Simulation summary

Boltzmann equation in r2SCAN+U gives NiV2O6 (C2/c) (remark: without scattering by spins) a ratio of the best direction's lattice thermal conductivity to the worst's at 300 K by the Boltzmann equation in r2SCAN+U of 1.78, a lattice thermal conductivity in its worst direction at 300 K by the Boltzmann equation in r2SCAN+U of 2.38 W/(m K) and a mean lattice thermal conductivity in r2SCAN+U at 300 K of 3.10 W/(m K). r2SCAN gives SrCd4O5 (I4/m, tetragonal) a lattice thermal conductivity along a at 300 K by the Boltzmann equation in r2SCAN of 4.94 W/(m K), a lattice thermal conductivity along b at 300 K by the Boltzmann equation in r2SCAN of 4.94 W/(m K), a lattice thermal conductivity along c at 300 K by the Boltzmann equation in r2SCAN of 4.14 W/(m K), a free path beyond which half of the heat is carried at 300 K by the Boltzmann equation in r2SCAN of 62.1 nm, a mean lattice thermal conductivity with one isotope of each element at 300 K by the Boltzmann equation in r2SCAN of 4.70 W/(m K) and a share of the heat-carrying phonons' scattering that is by four-phonon collisions in r2SCAN at 300 K of 12.2 %. r2SCAN, of the electrons alone, at long wavelengths predicts that Mg3Nb6O11 (P-3m1, trigonal) has a birefringence of 0.550 and a refractive index of 2.608. r2SCAN+DMFT at 600 K with J = 1.1 eV and a fixed double counting, paramagnetic, with an assumed rate for phonons gives MnOs (Pmma, orthorhombic) (j: 1.1, double counting: fixed, bands: r2scan, kelvin: 600) a paramagnet's resistivity at 600 K by DMFT of 87 μΩ cm and a paramagnet's Seebeck coefficient at 600 K by DMFT of 1 μV/K.